Computed values

## an O vacancy holding one H in amorphous In-Sb oxide (In:Sb = 5:1), charge +1, with H bonded to Sb at 1.75 Å, In at 2.23 Å, and 2.40 Å from the nearest O
r2SCAN results
remark: a learned potential made the glass; this method's wavenumbers just missed their lab check
harmonic ν_max of H: 1766 cm^-1
Bader charge on H: -0.39 e